Relaxed structures from a DFT study of Nb on Hf's site next to Sc on Hf's site in HfO2 (P21/c)

They can include metastable forms, forms that only their symmetry keeps from distorting, and reference structures, such as a clean host or a free molecule. Many lattices were held, and may come from another functional. Learned potentials proposed many of the starting structures, and made any amorphous part.

A supercell with the defect (46 Hf, 1 Nb, 96 O and 1 Sc atoms, charge -1, net moment 1 μB), relaxed in HSE06:
144
Lattice="-4.2489 10.3633 -5.2169 4.2489 10.3633 5.2169 11.0918 -5.1816 -5.2374" pbc="T T T"
Nb 7.753 5.434 -8.924
O 6.174 6.51 -7.952
O 6.646 3.839 -7.722
O 6.643 9.025 -7.727
O 8.483 0.875 -7.051
O 8.456 6.042 -7.062
O 3.371 6.057 -7.037
O 8.482 11.244 -7.036
Hf 5.092 4.963 -6.765
Hf 5.08 10.154 -6.762
Hf 7.311 2.376 -6.319
Hf 2.19 7.556 -6.304
Hf 7.299 7.561 -6.316
O 9.015 -1.715 -6.031
O 3.908 3.465 -6.028
O 9.021 3.467 -6.031
O -1.199 8.639 -6.024
O 3.908 8.646 -6.028
O 9.018 8.638 -6.033
O 10.852 1.26 -5.36
O 10.857 11.62 -5.355
O 10.833 -3.923 -5.347
O 5.743 1.257 -5.347
O 0.629 6.43 -5.337
O 5.736 6.439 -5.346
O 10.841 6.438 -5.348
O 0.652 11.585 -5.35
O 5.751 11.622 -5.344
O 6.218 3.927 -5.117
O 1.103 9.091 -5.101
O 6.217 9.11 -5.117
O 8.053 1.716 -4.434
O 2.937 6.898 -4.424
O 8.049 6.891 -4.441
O -2.246 12.062 -4.423
O 2.945 12.079 -4.425
O 8.062 12.091 -4.427
Hf 9.77 -2.379 -4.155
Hf 9.77 2.806 -4.154
Hf 9.764 7.985 -4.153
Hf 9.792 13.195 -4.151
Hf 4.652 2.81 -4.146
Hf -0.472 7.986 -4.141
Hf 4.649 7.993 -4.142
Sc -0.481 13.16 -4.144
Hf 4.651 13.172 -4.148
Hf 6.873 0.219 -3.7
Hf 12.008 0.207 -3.705
Hf 1.76 5.395 -3.694
Hf 6.868 5.397 -3.702
Hf 11.99 5.399 -3.711
Hf 1.742 10.595 -3.7
Hf 6.882 10.588 -3.707
Hf 11.981 10.577 -3.718
Hf 6.873 15.762 -3.7
O 8.587 -0.875 -3.422
O 3.476 4.31 -3.419
O 8.589 4.306 -3.422
O -1.685 9.455 -3.404
O 3.468 9.488 -3.416
O 8.59 9.489 -3.422
O 3.482 14.674 -3.421
O 8.582 14.671 -3.419
O 5.304 1.335 -2.738
O 10.423 1.335 -2.737
O 0.19 6.512 -2.73
O 5.311 6.52 -2.732
O 10.422 6.514 -2.739
O 0.202 11.672 -2.7
O 5.315 11.7 -2.736
O 10.425 11.698 -2.743
O 5.309 16.882 -2.732
O 5.784 -1.335 -2.502
O 0.662 3.849 -2.502
O 5.783 3.845 -2.514
O 10.902 3.846 -2.511
O 0.652 9.023 -2.502
O 5.784 9.031 -2.507
O 10.895 9.027 -2.506
O 0.702 14.235 -2.471
O 5.786 14.212 -2.502
O 2.507 0.866 -1.819
O 7.615 0.875 -1.823
O 2.498 6.056 -1.813
O 7.62 6.054 -1.824
O 12.733 6.057 -1.828
O 2.517 11.248 -1.82
O 7.618 11.236 -1.82
O 2.51 16.421 -1.824
Hf 4.224 -0.217 -1.527
Hf 4.212 4.941 -1.514
Hf -0.894 4.963 -1.527
Hf 9.331 4.959 -1.541
Hf 4.215 10.148 -1.541
Hf 9.334 10.146 -1.538
Hf -0.893 10.155 -1.541
Hf -0.892 15.313 -1.546
Hf 4.21 15.328 -1.536
Hf 1.34 2.375 -1.08
Hf 6.42 2.381 -1.076
Hf 11.566 2.376 -1.094
Hf 6.434 7.549 -1.091
Hf 1.323 7.555 -1.088
Hf 11.553 7.553 -1.097
Hf 1.313 12.738 -1.104
Hf 6.441 12.74 -1.091
Hf 1.328 17.915 -1.091
O 3.026 3.465 -0.826
O 8.163 3.458 -0.813
O 13.28 3.476 -0.811
O 8.154 8.642 -0.816
O 3.038 8.652 -0.805
O 3.044 13.825 -0.805
O 4.862 6.442 -0.121
O 9.986 6.436 -0.129
O 4.877 11.617 -0.124
O 0.23 3.929 0.113
O 5.38 3.936 0.08
O 10.47 3.928 0.103
O 0.239 9.112 0.111
O 5.352 9.106 0.105
O 10.459 9.106 0.103
O 0.231 14.281 0.123
O 5.353 14.283 0.109
O 0.279 19.466 0.108
O 2.063 6.913 0.797
O 7.179 6.891 0.785
O 12.294 6.902 0.786
O 2.068 12.077 0.791
O 7.185 12.081 0.788
O 2.079 17.237 0.783
Hf 3.787 7.99 1.078
Hf 8.889 7.984 1.07
Hf 3.781 13.168 1.075
Hf 5.987 5.37 1.513
Hf 6.01 10.579 1.52
O 2.603 4.327 1.821
O 2.613 9.493 1.812
O 7.724 9.489 1.794
O 2.601 14.661 1.81
O 4.441 6.523 2.487
O 4.444 11.697 2.49
O 4.923 9.031 2.715
Hf 3.367 10.153 3.698
